orthorhombic MgBeTe2 (Pna21) by r2SCAN+rVV10 => volume 27.5 Å³/atom
orthorhombic MnCu5Sn2 (Amm2) by DFT-r2SCAN => volume 14.5 Å³/atom